{"compound": "the Σ3 (110) twist grain boundary in fcc Au", "method": "DFT-PBEsol", "remark": "the same calculation in r2SCAN missed its lab check", "GB energy [J m⁻²]": 0.416}